According to r2SCAN+rVV10, Mg4VO5 (I4/m, #87) has a formation energy per atom of -2.9 eV atom⁻¹.

According to r2SCAN, SmPdGa (Pnma) has a density ρ of 8.90 g/cc, a decomposition energy (negative if stable) of -32 meV per atom and a total density of states (TDOS) at EF of 0.56 per eV per atom.

According to r2SCAN, ZrBeAsP (Cc) has a formation energy per atom of -0.6 eV atom⁻¹.

According to r2SCAN, SrMg2Cu9(10-10) surface (P63/mmc, #194) has a specific surface energy of 1.1 J/m^2.

At the r2SCAN level, LiSr2Zn (Amm2, #38) shows a volume per atom of 35 A^3/atom.

According to r2SCAN, the (211) face of YB4 (yttrium tetraboride) (P4/mbm, #127) has a specific surface energy of 2.2 J/m^2.

At the the study of doping limits (r2SCAN+rVV10, against HSE06's band edges) level, chalcopyrite lithium indium ditelluride (I-42d, #122) shows a CBM energy minus n-type Fermi-level pinning energy of 0.471 eV.

According to r2SCAN, ordered CeSe0.5S0.5(110) surface (P4/mmm, #123) has a work function of 2.3 eV.

According to r2SCAN+rVV10, Reuss's bound at 300 K, rock-salt yttrium monosulphide has a r2SCAN-calculated K_Reuss at room temperature of 98.0 GPa. In the lab, it shows a bulk modulus of 93 GPa.

According to PBEsol, TiTa3Nb2(151) surface (Cmmm, #65) has a specific surface energy of 2.5 J/m^2.

According to r2SCAN, Mg2AgGa3(201) surface (Cmcm, #63) has a specific surface energy of 0.6 J/m^2.

According to r2SCAN, the (110) surface of Hf3Zn3O (Fd-3m) has a specific surface energy of 1.8 J/m^2.

At the r2SCANh level, Bi7AlSi8O28 (C2, #5) shows a volume per atom of 13 A^3/atom.

At the r2SCAN+U level, Mn16TiSi15O48 (P1, #1) shows a bulk modulus of 93 GPa.

According to HSE06, MgCd2Te3 (Cc, #9) has a calculated band gap of 2.1 eV.

According to r2SCAN, the (001) surface of BaSrTi2O6 (I4mm) (remark: may be polar) has a specific surface energy of 1.3 J/m^2.

At the HSE06 level, RbGdCdSe3 (Cmcm, #63) shows a calculated minimum vertical gap between the valence and conduction bands of 2.97 eV and a calculated energy gap including spin-orbit interaction of 2.75 eV.

At the r2SCAN level, Hf6N5 (C2/m, #12) shows a density ρ of 13.67 g/cc, a decomposition energy (negative if stable) of 36 meV per atom, a crystal binding energy relative to isolated atoms of 7.39 eV atom⁻¹ and a total density of states (TDOS) at EF of 0.33 per eV per atom.

At the r2SCAN level, a neutral vacant silver site (Va_{Ag}) in Ag2HgGeS4 (Pc, #7) shows a vacancy-induced Δμ_tot of 0.00 μB.

According to PBEsol, YNiAl2(130) surface (Cmcm, #63) (spin polarization neglected) has a specific surface energy of 1.6 J/m^2.

According to r2SCAN, ErCoSi (Pnma, #62) has a density ρ of 8.70 g/cc, a decomposition energy (negative if stable) of 16 meV per atom and a total density of states (TDOS) at EF of 0.65 per eV per atom.

At the r2SCAN level, a neutral vacant palladium site (Va_{Pd}) in LaPd2Ga2 (P4/nmm, #129) shows a vacancy-induced Δμ_tot of 0.00 μB.

According to r2SCAN+D4, LiPt2Bi4 (R-3m, #166) has a density ρ of 11.86 g/cc, a decomposition energy (negative if stable) of 23 meV per atom and a total density of states (TDOS) at EF of 0.26 per eV per atom.

At the r2SCAN level, the (105) surface of Ta2W3 (I4/mmm) shows a work function of 4.8 eV.